Simulation summary

- baddeleyite-type HfO₂, Agᵢ, charge +3: r²SCAN (remark: such values missed their lab check, which had only other elements; the frozen core may make Hf's shifts 10 to 20% too large) initial-state EB(defective) − EB(pristine) for Hf 4f, averaged over 2 atoms 2.6 Å from the defect center 0.80 eV, initial-state EB(defective) − EB(pristine) for Hf 4f, averaged over 2 atoms 3.0 Å from the defect center 0.88 eV, initial-state EB(defective) − EB(pristine) for Hf 4f, averaged over 2 atoms 3.3 Å from the defect center 0.64 eV